First-principles data

Q: What does DFT-PBEsol give for Pd2GaPb3 (Fmm2)?
A: The elastic Debye temperature θD is 172.4 K.

Q: What does EAM (force field) give for TiAg (I41/amd)?
A: The elastic Debye temperature θD is 263.0 K.

Task: estimate the DFT-PBEsol result for Nb6AgHg3 (Amm2).
Answer: elastic Debye temperature θD 262.0 K

Task: estimate the DFT-PBEsol result for NbWAl2Rh2 (Imm2).
Answer: elastic Debye temperature θD 430.6 K

Task: estimate the DFT (LDA) result for NpN2 (Fm-3m).
Answer: elastic Debye temperature θD 442.9 K

Task: estimate the DFT-PBEsol result for K2MnSe2 (Ibam) (remark: not the ground state).
Answer: elastic Debye temperature θD 185.9 K

Task: estimate the DFT-HSE06 result for Ga4B3N7 (R3m).
Answer: elastic Debye temperature θD 719.7 K

Task: estimate the HSEsol result for barium ruthenate (P21/m) (using the SrRuO3 cell parameters).
Answer: elastic Debye temperature θD 466.5 K

Q: What does MACE-MPA-0 (machine-learned potential) give for RhIn3 (Cmcm)?
A: The elastic Debye temperature θD is 214.8 K.

Q: What does DFT-r2SCAN give for ordered LaZnSi0.25Ge0.75 (C2)?
A: The elastic Debye temperature θD is 340.9 K.

Q: What does DFT-PBEsol give for Pd5Sn (Pmmn) (on the lattice of Pd5Al)?
A: The elastic Debye temperature θD is 325.8 K.

Q: What does DFT-PBEsol give for Ba2ULi2S5 (C2/m)?
A: The elastic Debye temperature θD is 256.5 K.